Simulation summary

ordered Ba₀.₅Sr₀.₂₅Ca₀.₂₅Se in P2/m, Baᵢ⁰ defect, 32-atom cell by r2SCAN (remark: doubtful: the moment doesn't fit the electron count, so bands are partly filled on this k-mesh) => net magnetic moment of the simulation cell (spin only) 0.822 μ_B, max. atomic spin moment ms 0.127 μ_B
GaAl4PSb4 in Imm2 by HSE06 => E_f -0.32 eV per atom
tetragonal SrHfO₃ in I4/mcm, Ta_Hf defect, 12.5% Ta by HSE06 => computed largest energy gap near the Fermi level 4.981 eV, computed E_LUMO − E_HOMO 0.000 eV; vs experimental value: undoped SrHfO3 (cubic perovskite, Pm-3m): band gap = 6.1 eV
PdCo2NiGe2 in P3m1 by PBEsol+SOC => net spin moment 0.06 μ_B/atom